Simulation summary

## CdSiN$_2$ (R3m), (0001)-plane biaxial strain: -1%
PET-MAD-S 1.6 (machine-learned potential) results
cell volume per atom: 11.9 Å^3/atom

## ordered W$_{0.5}$Mo$_{0.5}$Se$_2$ (P-6m2), (0001)-plane biaxial strain: +1.2%
GFN1-xTB (tight binding) results
cell volume per atom: 19.8 Å^3/atom

## CrMoN$_2$ (chromium molybdenum nitride) (P4/mmm)
DFT (PBE) results
remark: doubtful
cell volume per atom: 9.6 Å^3/atom

## Nb$_3$Ti$_2$C$_2$N$_3$ (R3m), under 6 GPa pressure
DFT (PBEsol) results
cell volume per atom: 10.1 Å^3/atom